Computed values

monoclinic HfO$_{2}$($\bar{1}$11) bearing 2.3 terminal OH and 2.3 bridging OH per nm² (hydroxylated), reaction OH* + tBuOH → OtBu* + H2O (surface group's replacement), cell area 1.31 nm²
functional: r2SCAN+rVV10
remark: charges from the smooth valence density
Bader charge of the reacting H atom at the transition state: 0.66 e

zinc-blende InP (F-43m), Be migration by the vacancy mechanism, path: the lowest for long-range travel, on In's site, paired with a vacancy of In, charge -4
functional: DFT-PBEsol
remark: the pair may not be bound
migration barrier: 2.08 eV

Ru(NH$_{2}$)F$_{4}$ + NH$_{3}$ → Ru(NH$_{2}$)$_{2}$F$_{3}$ + HF (gas-phase protonolysis)
functional: r2SCAN-D4//ωB97X-D3(BJ)
remark: the same calculation in ωB97M-V missed its lab check on transition metals' reaction enthalpies
reaction enthalpy at 298 K: -52.3 kJ/mol

2H-WS$_{2}$ (P63/mmc) with a substitutional F_S density of 3.7×10²⁰ cm⁻³ (1% of the S sublattice), bulk layered crystal, periodic array of neutral dopants, at the undoped r2SCAN+rVV10 lattice, site symmetry m
functional: r2SCAN+rVV10
remark: not checked against measurements; another form is close in energy, and other methods may prefer it
mean linear lattice strain if the cell were freed: -0.041 %
lattice strain along c if the cell were freed: -0.025 %
lattice strain perpendicular to c if the cell were freed: -0.050 %
linear lattice strain per dopant density: -1.13 Å³
theoretical change in the band gap from the dopants' lattice strain alone: -0.001 eV

a single Na adatom on Si(111), with one Cl on each top Si atom
functional: rev-vdW-DF2
remark: the same calculation in r2SCAN+rVV10 missed its lab check on barriers
hopping diffusion barrier in the easiest direction: 0.149 eV

substitutional N on an O site near the amorphous Al$_{2}$O$_{3}$/amorphous In$_{3}$GaZn$_{2}$O$_{8}$ interface, z = 0.1 Å into a-In$_{3}$GaZn$_{2}$O$_{8}$ (z = 0 at interface 1), bonding neighbors: 1 Al, 1 Ga, 1 In
functional: hybrid DFT (HSE06)
remark: one site in one model
net spin moment (charge state +1): 0.00 μB
length of the N atom's shortest bond, to O (charge state +1): 1.519 Å
intrinsic atomic orbital (IAO) charge of the N atom (charge state +1): -0.59 e

antiferrodistortive SrTiO$_{3}$, Ir incorporated on the Ti sublattice, spin-polarized, total moment 3 μB at charge state +2 and 2 μB at charge state +1
functional: hybrid DFT (HSE06)
remark: depends on the cell's size; may include a distortion of the host itself; such energies were too low in their lab check
vertical emission energy if radiative (electron capture at charge +2): 1.18 eV
vertical photoionization energy (electron release from charge +1): 2.94 eV
vertical emission energy if radiative (hole capture at charge +1): 0.42 eV
vertical photoionization energy (hole release from charge +2): 2.17 eV

homogeneous gas-phase addition reaction MoO$_{2}$(acac)2 + HCHO → Mo(HCOO)(acac)2(OH), acac: acetylacetonate
functional: r2SCAN-D4//ωB97X-D3(BJ)
remark: not checked against measurements
reaction enthalpy at 298 K: -81.2 kJ/mol

amorphous In-Zn oxide (In:Zn = 2:1), Zn atom (bonded to 4 O; 3.54 Å from the defect) at interstitial H (charge +1; as a hydroxyl; nearest metals Zn at 2.4 Å, In at 2.6 Å, In at 2.7 Å, In at 2.7 Å and Zn at 3.0 Å)
functional: DFT (r2SCAN)
remark: not checked against measurements; a learned potential made the glass; includes a lasting rearrangement of the glass; without the cell's charged background, about 0.2 eV higher per unit of positive charge; with the core hole its sign may differ
initial-state Zn 1s binding-energy shift (relative to its element's mean in the defect-free film): -0.11 eV
initial-state Zn 1s binding-energy shift (relative to the same atom without the defect): -0.06 eV

ZnO(10$\bar{1}$0) (wurtzite, clean surface), F atom (bonded to 2 Zn of the surface) of the adsorbed product of the step WF6 → WF5* + F*, 0.75 nm⁻² coverage
functional: r2SCAN ΔSCF on r2SCAN+rVV10 geometries
remark: not checked against measurements; the product may have lower forms
core-level F 1s binding-energy shift (relative to F bonded to W in gaseous WF6): -4.42 eV
initial-state part of the F 1s shift (relative to F bonded to W in gaseous WF6): -3.07 eV
final-state (screening) part of the F 1s shift (relative to F bonded to W in gaseous WF6): -1.35 eV

the reaction SiClCH2CHCH2* → SiCH2CHCH2* + Cl* on Co/Si-terminated CoSi2(110)
functional: harmonic transition-state theory on RPBE//rev-vdW-DF2
log10 of the backward rate constant in s⁻¹ (300 °C, per site at unit coverages): 9.2

layered hexagonal (held flat) AlN with Ca on 8.33% of the cation sites and Zr on 8.33% of the cation sites, clamped to the wurtzite phase's (0001) plane at -1% biaxial strain, one quasi-random Al40Ca4Zr4N48 cell
functional: DFT (LDA)
remark: not checked against measurements
energy relative to the wurtzite film: 395.8 meV per formula unit

6-coordinate surface site on α-AlF$_{3}$(01$\bar{1}$2), reaction Al(HCOO)* + F* + HCOOH(g) → Al(HCOO)2* + HF(g) at a top Al atom (originally bonded to 6 F), 1.92 nm² supercell
functional: ωB97M-V//r2SCAN+rVV10
remark: not checked against measurements; a state may be metastable
reaction energy of the ligand's uptake: -0.25 eV

reaction Cu(Me-amd)* → Cu* + Me-amd* on Al-terminated θ-CuAl2(001) precovered with 2.7 CH3CH(CH2)CH3 per nm², 1.46 nm² cell, Me-amd: N,N'-dimethylacetamidinate
functional: rev-vdW-DF2
remark: the saddle has no imaginary mode on a rigid slab; the surface itself rearranges; the search may have missed a lower arrangement of the layer
Cu-N distance in the transition state (breaking bond): 2.40 Å
net Bader charge on the adsorbate in the transition state: -1.90 e
zero-point correction to the forward barrier: -0.01 eV

sinoite (Si$_{2}$N$_{2}$O), Zr interstitial, in the lowest-energy configuration along its migration path
functional: hybrid DFT (HSE06)
remark: not checked against measurements
relaxation volume (charge +2, Fermi level at the valence band top): 0.6 Å³
relaxation volume (charge +2, Fermi level at the conduction band bottom): 19.2 Å³

reaction [Co(C$_{2}$H$_{4}$NO$_{2}$)(H$_{2}$O)$_{4}$]²⁺ ⇌ [Co(C$_{2}$H$_{4}$NO$_{2}$)(OH)(H$_{2}$O)$_{3}$]⁺ + H⁺ in aqueous solution, ligand, in any protonation state: glycinate
functional: PBE0-D3(BJ)/SMD//B3LYP-D4 with 12 explicit outer waters
remark: the same calculation in ωB97M-V/SMD missed its lab check; the method's mean absolute error on like measurements is 2.2 log units
pKa at 25 °C: 6.0